Simulation summary

According to r²SCAN+rVV10, the reaction Zn* + AlCl3(g) → [1 Al in Zn's place, with 1 Cl adsorbed]* + ZnCl2(g) at a top Zn atom (originally bonded to 3 O) on clean (101̄0)-oriented slab of wurtzite ZnO (periodic surface cell, 1.34 nm² in area) (remark: not checked against measurements) has a reaction energy of the conversion of -2.39 eV. According to scalar-relativistic r²SCAN, an isolated pair of neutral V atoms (lowest electronic state found) has a highest occupied orbital energy (0.2 Å apart) of -4.64 eV, a highest occupied orbital energy (0.25 Å apart) of -3.15 eV, a highest occupied orbital energy (0.3 Å apart) of -4.36 eV, a highest occupied orbital energy (0.35 Å apart) of -4.19 eV, a highest occupied orbital energy (0.4 Å apart) of -3.93 eV and a highest occupied orbital energy (0.45 Å apart) of -3.84 eV. According to DFT-r2SCAN, Er-doped wurtzite GaN with Er on 50% of cation sites (zero external stress, random alloy modelled by one Ga₂₄Er₂₄N₄₈ SQS) (remark: not checked against measurements) has a lattice constant a of 3.529 Å and a lattice constant c of 5.256 Å. According to r²SCAN-D4//PBE0-D3(BJ), the gas-phase reaction Ba(allyl)2 → Ba(allyl) + allyl (remark: not checked against measurements) has a bond dissociation enthalpy at 298 K of 222.9 kJ/mol. At the rev-vdW-DF2 level, the elementary step SiF₂* → SiF* + F* over the silicon-terminated (021) facet of C49-phase TiSi₂ (axis convention a < c < b) (remark: this method missed its lab check) shows an activation barrier from the adsorbed reactant of 0.76 eV and an energy of the transition state relative to the gas-phase reactant of -1.15 eV. According to rev-vdW-DF2, the loss of one H atom from adsorbed AlH₂F to the Mo(110) surface, leaving AlHF* and H* (remark: this method missed its lab check) has an activation barrier from the adsorbed reactant of 0.02 eV and an energy of the transition state relative to the gas-phase reactant of -2.98 eV. According to a collision-limit estimate on r²SCAN-D4//PBE0-D3(BJ), the gas-phase reaction Zr(NMe2)3 → Zr(NMe2)2 + NMe2 (remark: not checked against measurements; a ground state's spin is unsure) has a log10 of an upper bound on the high-pressure rate constant in s⁻¹ (200 °C) of -20.7, a log10 of an upper bound on the high-pressure rate constant in s⁻¹ (300 °C) of -13.8 and a log10 of an upper bound on the high-pressure rate constant in s⁻¹ (400 °C) of -8.9. According to HSE06 on r²SCAN+rVV10 geometries, C on the N site at the 180° domain boundary on the (112̄0) plane in wurtzite AlN (inversion boundary with armchair structure, defects carrying charge -1, one in each 107 Å² of the wall plane) (remark: not checked against measurements; uncorrected for its images' field, which can attract the wall) has a binding energy to the wall (positive if they attract) of -0.006 eV and a size of its energy difference between the two domains of 0.000 eV. At the ωB97X-D3(BJ) level, the gas-phase reaction HfI4 + SiH(OSiH3)3 → Hf(Si(OSiH3)3)I3 + HI (second reactant: a molecular model of a hydride; surface modeled: silica) (remark: the new group bends back onto the metal, which a surface may not allow) shows a Hf-Si distance (new bond in the first product) of 2.59 Å, a Hf-Si Mayer bond order (new bond in the first product) of 0.91 and a Hirshfeld charge on the Hf in the first product of 0.37 e. At the RPBE on rescaled r²SCAN geometries level, the bound B–vacancy pair, with the vacancy on the Al site, in nickel monoaluminide (NiAl) in Pm3̄m (B coordination: 8 Ni + 6 Al, vacancy E_f included, B ref.: B₂H₆ with H₂ evolved, Al ref.: pure element) (remark: not checked against measurements) shows a solution energy (without zero-point energy) of 2.35 eV and a solution energy (with zero-point energy from r2SCAN) of 1.97 eV. According to PBE0-D3(BJ)//ωB97X-D3(BJ), Br⁻ production by DEA to gas-phase PClBr₂ with PClBr as the neutral fragment (remark: not checked against measurements) has a thermochemical threshold energy at 0 K of -0.67 eV. At the DFT-HSE06 level, oxygen at a substitutional site (O_Ge) in germanium (Ge) (ground-state configuration in each charge state) shows a lowest principal value of the elastic dipole (positive if it expands the crystal) (charge 0) of -12.2 eV, a middle principal value of the elastic dipole (positive if it expands the crystal) (charge 0) of -11.2 eV and a highest principal value of the elastic dipole (positive if it expands the crystal) (charge 0) of 3.8 eV. At the rev-vdW-DF2 level, the conversion of adsorbed Al(C₂H₅)₃ and adsorbed CuCl into adsorbed Al(C₂H₅)₃Cl and adsorbed Cu on Al-terminated θ-CuAl₂(001) (remark: this method missed its lab check; further bonds break past the saddle) shows an activation barrier from the separately adsorbed reactants of 0.45 eV. According to HSE06 on r²SCAN+rVV10 geometries, a free-standing (110) film of 6 cation layers cut from rutile (P42/mnm) TiO2 (bare) (remark: not checked against measurements; the k-mesh can miss a band edge) has an ionisation energy (mean of both faces) of 8.38 eV, an electron affinity (mean of both faces) of 4.83 eV and a calculated band gap (counting any surface states) of 3.5 eV. At the r²SCAN+rVV10 level, the reaction O-WF5* + GeH4 → O-WHF4* + GeH3F (ligand swap with a co-reactant; following O-H* + WF6 → O-WF5* + HF; the grafted W is bonded to one O of the surface) on α-cristobalite SiO2(101) with 4.9 single silanols per nm² (1.63 nm² cell) shows a Bader charge of the reacting W atom at the transition state of 3.27 e, a Bader charge of the reacting F atom at the transition state of -0.70 e, a Bader charge of the reacting Ge atom at the transition state of 1.57 e and a Bader charge of the reacting H atom at the transition state of -0.36 e. At the DFT-r2SCAN level, an O vacancy near the interface of amorphous HfO2 on amorphous SiO2 (3.1 Å into the amorphous SiO2 from interface 1, at a site bonded to 2 Si) (remark: one site in one model; a metastable level in HSE06; the same calculation in HSE06 missed its lab check) shows a transition level above valence band of amorphous HfO2 (+2/+1) of 2.34 eV and a transition level above valence band of amorphous HfO2 (+1/0) of 1.47 eV. At the scalar-relativistic LDA level, a single gas-phase pair of neutral Ti and Pb atoms (lowest electronic state found, relative to the separated-atom limit) (remark: not checked against measurements; lacks spin-orbit coupling, which matters here) shows an interaction energy (1.6 Å apart) of 14.67 eV, an interaction energy (1.8 Å apart) of 4.952 eV, an interaction energy (2 Å apart) of 0.393 eV, an interaction energy (2.2 Å apart) of -1.685 eV and an interaction energy (2.4 Å apart) of -2.522 eV. According to ωB97X-D3(BJ), gaseous SnCl4(NHMe2)⁻ (doublet, anion of: tetrachloro(dimethylamine)tin) has a highest Hirshfeld spin population on one Cl atom of 0.17 and a Hirshfeld spin population on the dimethylamine ligand of 0.08. According to DFT-HSE06, Ca,Nb-codoped polar orthorhombic HfO₂ (Pca2₁) with 3.12% Ca and 6.25% Nb on the cation sites (zero external stress, random alloy modelled by one Hf₂₉Nb₂CaO₆₄ SQS) (remark: not checked against measurements) has a lattice constant a of 5.249 Å, a lattice constant b of 5.032 Å and a lattice constant c of 5.063 Å. According to PBE0-D3(BJ)/SMD//B3LYP-D4, the reaction in water in which HO₂⁻ oxidizes the Si–Ge bond of Si(OSiH₃)₃-GeH₃ (a molecular model of SiGe underneath its native oxide) (reactants plus 3 explicit H2O, etchant conc. 1 M, multistep oxidative route) (remark: this method missed its lab check; the change with temperature is unreliable; ωB97M-V's barriers for Ge and SiGe are far above those from measured etch rates) has a log10 of the Eyring rate per bond in s⁻¹ (80 °C, 1 mol/L of etchant) of 5.8. According to optB88-vdW on rev-vdW-DF2 geometries, an ordered monolayer of the alkyne C14H26 (R-C≡CH → RCC* + ½ H2, R = dodecyl) on bare (110)-oriented tungsten surface (4.04 molecules per square nanometre, with 2 in the computational cell) (remark: not checked against measurements) has a reaction energy per molecule (from the uncoated surface and the gas, negative if favourable) of -4.84 eV. At the rev-vdW-DF2 level, Cu single atom on pristine 1H-phase NbS₂ monolayer, free-standing (where the adatom comes to rest) shows a Bader charge of Cu of 0.53 e, a Hirshfeld moment of Cu of 0.00 μB, a net spin moment of 0 μB, a shortest Cu-S distance of 2.25 Å and a shortest Cu-Nb distance of 2.71 Å. At the DFT-HSE06 level, an interstitial H2O (molecular or as 2 OH) in low-density amorphous InGaZnO₄ (ρ = 5.53 g/cm³) (mean over sites beside voids, Fermi level at the conduction band minimum, against water vapour) (remark: a learned potential made the glass; not checked against measurements, and a related check on crystals missed; without dispersion) shows a formation energy (charge 0, as two hydroxyls) of -1.07 eV and a formation energy (charge 0, as a whole molecule) of -0.71 eV. At the DD-RSH-CAM level, a hafnium dopant on a boron site (Hf_B) in zinc-blende boron nitride (remark: spin-orbit coupling matters here, and is left out; less sure for a partly filled d or f shell; this method missed its lab check) shows a transition level above valence band (+1/0) of 5.61 eV and a transition level below conduction band (+1/0) of 0.94 eV. According to ωB97M-V//ωB97X-D3(BJ), the gas-phase dissociative ionization e⁻ + In(OAc)2 → In(OAc) + OAc⁺ (rearranged) + 2 e⁻ (remark: not checked against measurements) has a thermochemical threshold energy at 0 K of 9.79 eV. According to DFT (LDA), Mg-doped wurtzite ZnO with Mg on 75% of cation sites (zero external stress, random alloy modelled by one Mg₃₆Zn₁₂O₄₈ SQS) (remark: the same calculation in HSE06 missed its lab check) has a calculated band gap (counting any defect levels) of 2.7 eV. At the r²SCAN with half a core hole level, an O atom (neighbours Ga at 1.84 Å (which has 4 O), Zn at 1.94 Å (4 O), In at 2.08 Å (5 O); 3.46 Å from the defect) at an O vacancy (charge +2; the missing O was bonded to 3 In and 1 Zn; nearest metals Zn at 2.1 Å, In at 2.5 Å, In at 2.8 Å, In at 2.9 Å and Zn at 3.2 Å) in amorphous In-Ga-Zn-O (In:Ga:Zn = 5:1:3) (1 eV broadening, energies calibrated against the measured ZnO peak) (remark: such values missed their lab check; a learned potential made the glass; includes a lasting rearrangement of the glass) shows an onset of the O K-edge absorption (where the cross-section reaches 0.25 Mb) of 532.20 eV, a centroid of the O K-edge absorption (over 528 to 548 eV) of 538.69 eV, a peak energy of the O K-edge absorption (1st of 2 peaks) of 536.6 eV and a peak energy of the O K-edge absorption (2nd of 2 peaks) of 543.9 eV. According to r²SCAN+rVV10//PBE0-D3(BJ), the gas-phase reaction Pt(CH3)3Cp → Pt(CH3)3 + Cp (remark: not checked against measurements) has a reaction enthalpy at 298 K of 287.2 kJ/mol. According to DFT-r2SCAN, interstitial F in diamond cubic Si in Fd-3m (charge -1, Td symmetry) (remark: may depend on the cell's size and k-points) has a mean distance from F to 4 Si neighbours (for the defect's F) of 2.336 Å and a net spin moment of 0 μB. At the r²SCAN+rVV10 level, fluorinated ZrO₂(001) (monoclinic), 7.5 bridging F nm⁻², after adsorption of 0.9 HF nm⁻² (periodic surface cell, 1.07 nm² in area) shows a mean Bader charge before the modification (surface Zr bonded to 1 F of the added atoms) of 2.69 e, a mean Bader charge after the modification (surface Zr bonded to 1 F of the added atoms) of 2.77 e, a mean length of the intact back bonds to F, O before the modification (surface Zr bonded to 1 F of the added atoms) of 2.087 Å and a mean length of the intact back bonds to F, O after the modification (surface Zr bonded to 1 F of the added atoms) of 2.166 Å. According to rev-vdW-DF2//r²SCAN+rVV10, the reaction [C4H9O3P]H* + HfCp(NMe2)3 → [C4H9O3P]Hf(C5H5)(NMe2)2* + HNMe2 (HfCp(NMe2)3 = (cyclopentadienyl)tris(dimethylamido)hafnium) at a full inhibitor layer of butylphosphonic acid (bound by BuPO3H2 + OH* → PC4H10O3* + H2O; 3.3 per nm²), less one molecule per cell, on amorphous HfO₂ surface with an OH density of 6.7 nm⁻² (1.19 nm² of surface per supercell) (remark: not checked against measurements; from a constrained structure, not a true saddle; one patch of a glass that a learned potential made) has a transition-state energy (relative to the separated reactants) of -0.58 eV and an activation barrier (from the adsorbed state) of 0.48 eV. According to rev-vdW-DF2, the transition state for diffusion of N into the ferromagnetic Co(0001) surface (2.1 N atoms/nm², between its most stable site on the surface and that up to 2.15 Å deep) has a height of N above the clean surface's top atoms of -0.06 Å, a distance from N to the nearest Co of 1.70 Å, a Bader charge of N of -0.95 e and a change in the slab's magnetic moment of -2.6 μB.